Calculated properties

At the PBEsol level, V2CS (P6_3/mmc) shows a cell volume per atom of 10.9 Å3/atom.